DFT results

Crystal; System; Method; Remark; E_th (thermochemical, 0 K) [eV]
gas-phase dissociative electron attachment e⁻ + GeMe2I → GeMeI⁻ + CH3; -; r²SCAN-D4//ωB97X-D3(BJ); not checked against measurements; 0.34
H-atom loss on electron ionization of gaseous GeHF2Cl (products: GeF2Cl⁺ + H + 2 e⁻); -; CCSD(T)//ωB97X-D3(BJ); not checked against measurements; 12.94
H⁻ formation from gaseous AlH3(OH2) by electron-induced ion-pair dissociation, leaving AlH2(OH2)⁺; -; r²SCAN-D4//ωB97X-D3(BJ); not checked against measurements; 8.62
dissociative electron attachment to gas-phase SnClI2 yielding I⁻ and SnClI; -; r²SCAN-D4//ωB97X-D3(BJ); not checked against measurements; -1.93
gas-phase dissociative ionization e⁻ + AlMe(SiMe3) → Al(SiMe3)⁺ + CH3 + 2 e⁻; -; r²SCAN-D4//ωB97X-D3(BJ); not checked against measurements; 8.69
dissociative electron attachment to gas-phase GeH2(GeH3) yielding H⁻ and GeH(GeH3); -; B2GP-PLYP-D3(BJ)//ωB97X-D3(BJ); not checked against measurements; 1.95
gas-phase dissociative electron attachment e⁻ + MePO3H2 → PO(OH)2⁻ + CH3; parent molecule: methylphosphonic acid; B2GP-PLYP-D3(BJ)//ωB97X-D3(BJ); not checked against measurements; 1.56
dissociative electron attachment to gas-phase SiH2(CF3) yielding H⁻ and SiH(CF3); -; CCSD(T)//ωB97X-D3(BJ); not checked against measurements; 2.09
gas-phase dissociative electron attachment e⁻ + GeMe2(tBu) → GeMe2⁻ + tBu; -; B2GP-PLYP-D3(BJ)//ωB97X-D3(BJ); not checked against measurements; 1.27
gas-phase ion-pair formation e⁻ + Ir(acac)3 → Ir(acac)2⁺ + acac⁻ + e⁻; acac: acetylacetonato; ωB97M-V//ωB97X-D3(BJ); not checked against measurements; 7.48
gas-phase dissociative ionization e⁻ + GaMe(tBu) → Ga(tBu)⁺ + CH3 + 2 e⁻; -; CCSD(T)//ωB97X-D3(BJ); not checked against measurements; 8.37
gas-phase dissociative electron attachment e⁻ + SiF(NMe2)3 → Si(NMe2)3 + F⁻; -; B2GP-PLYP-D3(BJ)//ωB97X-D3(BJ); not checked against measurements; 3.61
gas-phase dissociative ionization e⁻ + SiMe2(OMe) → SiMe2⁺ + OCH3 + 2 e⁻; -; CCSD(T)//ωB97X-D3(BJ); not checked against measurements; 11.62
the gas-phase dissociative electron attachment e⁻ + COBr → CBr⁻ + O; -; PBE0-D3(BJ)//ωB97X-D3(BJ); not checked against measurements; 6.03
gas-phase ion-pair formation e⁻ + Ge(OH)(hfac) → Ge(OH)⁺ + hfac⁻ + e⁻; hfac: hexafluoroacetylacetonato; PBE0-D3(BJ)//ωB97X-D3(BJ); not checked against measurements; 7.09
dipolar dissociation (DD) channel e + CF3SH → H⁻ + [CF3S]⁺ + e (gas phase, rearranged cation); parent molecule: trifluoromethanethiol; B2GP-PLYP-D3(BJ)//ωB97X-D3(BJ); not checked against measurements; 12.65